First-principles data

Q: What does VASP (PBEsol) give for H in W with 10 ppm vacancies at 475 °C?
A: The migration energy barrier is 0.151 eV, the trap binding energy is 1.34 eV, the common logarithm of the apparent diffusivity in square meters per second is -12.74 and the log10 of the apparent solubility (Sieverts' constant) in mol/m³/Pa^0.5 is -1.44.

Q: What does our DFT code (LDA) give for H in Cu with 20000 ppm Ti at 275 °C?
A: The migration energy barrier is 0.406 eV, the trap binding energy is 0.118 eV, the log10 of the apparent solubility (Sieverts' constant) in mol/m³/Pa^0.5 is -1.68 and the log10 of the permeability in mol m⁻¹ s⁻¹ Pa^(−1/2) is -12.06.